compound, symmetry, system, method, remark, result, observed
Ga3Sb3Te4Se2, P-1, -, MACE-MPA-0 (machine-learned potential), -, softest optical mode frequency at q = 0 (negative if unstable) -35.81 cm-1, -
Ga6Se5S, #156, 6 GPa, GW (G0W0@HSE06), -, calculated band gap 1.7 eV, -
S, #20, -, rVV10, -, mass density 2.168 g/cm^3; average nearest-neighbor distance 1.989 Å; unit-cell parameter a 5.164 Å; cell length b 8.149 Å; length of lattice vector c 4.668 Å; mean bond length between the S site and its 2 nearest neighbours 2.127 Å, "S (orthorhombic, Fddd): density 2.1 g/cm³"
Cs2AgCl7, #139, +1.6% [001] uniaxial strain, DD-RSH-CAM, -, calculated smallest valence-to-conduction band gap at the same k-point 2.554 eV, -
SbAl3P4, #156, -, HSE06 hybrid DFT, -, softest optical mode frequency at q = 0 (negative if unstable) -37.79 cm-1, -
α-Mg2C3, -, -2.4% (001) biaxial strain, r2SCAN meta-GGA, -, static relative permittivity 10, -
GeSi3C4, P-4m2, -, GGA-PBEsol, without LO-TO splitting, highest-frequency Γ mode without LO–TO splitting 889 cm-1, -
LaCu2InO4, #164, "under biaxial strain of +3% in the (0001) plane, other dimensions fixed", HSE06 hybrid DFT, without LO-TO splitting, highest-frequency Γ mode without LO–TO splitting 672 cm-1, -
In2Al2P3As, R3m, on the lattice of In2Ga2P3As, r2SCAN meta-GGA, -, average nearest-neighbor distance 2.443 Å; mean bond length between the Al site and its 4 nearest neighbours 2.424 Å, -
ScGa2AlN4, #111, -, HSE06 hybrid DFT, -, calculated band gap 3.8 eV, -
Y4Te3S4, #12, strained +1.2% in shear between [100] and [010], GGA-PBEsol, without LO-TO splitting, highest-frequency Γ mode without LO–TO splitting 322 cm-1, -
ZrNb3N4, #221, -, GGA-PBEsol, doubtful: the cell and its end members may not have kept one structure, mixing energy relative to ZrN and NbN in the Fm-3m structure 13.79 meV per atom, -
ZrTiZn4, F-43m, -, DFT-LDA, -, V/N 15 A^3/atom, -
MgHgTe2, Pmn21, at 4 GPa, HSE06 hybrid DFT, doubtful: two programs disagree under PBEsol, unit-cell parameter a 4.501 Å; cell length b 8.914 Å; length of lattice vector c 6.320 Å; mass density 6.289 g/cm^3; shortest Hg–X distance (X in the first shell) 2.766 Å; largest Hg–ligand distance in the first coordination shell 2.774 Å, -
CsCl-type PdAl, -, +2.4% (001) biaxial strain, GGA-PBEsol, "doubtful: the k-mesh, or the interpolation on it, may be too coarse", energy relative to the unstrained structure 5.588 meV per atom; avg. in-plane stress (+ = tension) 3.582 GPa, -
PbSnSeTe, #160, -, r2SCAN meta-GGA, doubtful: the cell's symmetry or starting geometry may have kept it from a lower structure, V/N 31 A^3/atom, -
MnAl2Te4, #121, strained +3.38% in shear between [001] and [110], DFT-LDA, -, largest local spin magnetic moment μ_spin 4.038 μ_B; energy relative to the unstrained structure 2.275 meV per atom; shearing stress (τ) 0.729 GPa, -
Tl2PdHgCl6, #12, strained +1.5% in shear between [001] and [010], PET-MAD-S 1.6 (machine-learned potential), -, energy relative to the unstrained structure 0.152 meV per atom; shearing stress (τ) 0.108 GPa, -
Sr2In, I4/mmm, -, HSE06 hybrid DFT, doubtful: it includes the strain energy of another functional's geometry, heat of formation -0.3 eV atom⁻¹, -
Mg2Sc2Ni, #139, -, r2SCAN meta-GGA, without LO-TO splitting, highest-frequency Γ mode without LO–TO splitting 282 cm-1, -
HfMoB2, #38, -, r2SCAN+SOC, -, heat of formation -0.8 eV atom⁻¹, -
SrCuIn2Ge, #107, lattice parameters set to SrAuIn2Ge values, HSE06 hybrid DFT, -, softest optical mode frequency at q = 0 (negative if unstable) 74.44 cm-1, -
PbHg3SeTe3, R3m, -, GGA-PBEsol, without LO-TO splitting, highest-frequency Γ mode without LO–TO splitting 150 cm-1, -
PbZrO3, #148, -, r2SCAN meta-GGA, -, highest Gamma-point phonon wavenumber of the calculated cell 654.0 cm-1, -